## Rb2KTlI4 in P2/m
PET-OMat-S (machine-learned potential) results
remark: without LO-TO splitting
highest phonon wavenumber at q = 0 (without LO–TO splitting): 97 1/cm